Calculated properties

DFT-HSE06 gives missing oxygen atom in amorphous In-Ga-Zn oxide with In, Ga and Zn in the atomic ratio 2:1:2 (27 electron-trapping sites sampled, Fermi level at the CBM) (remark: a learned potential made the glass; not checked against measurements) a sites stable in the 0 charge state, as a share of all sites of 19 %.